DFT results

MgZn6Ga8 (R-3) / r2SCAN / states at the Fermi level: 0.30 per eV per atom
Bi2Hf4Ir (#140) / r2SCAN / states at the Fermi level: 0.37 per eV per atom
OsSiTi (#46) / r2SCAN / states at the Fermi level: 0.28 per eV per atom
As4Au3MgSr2 (#115) / r2SCAN / states at the Fermi level: 0.14 per eV per atom